| Crystal | Space group | Functional | Total magnetic moment per atom [μB/atom] |
|---|---|---|---|
| Zr15Ge6C10 | P-3m1, no. 164 | DFT (r2SCAN) | 0.00 |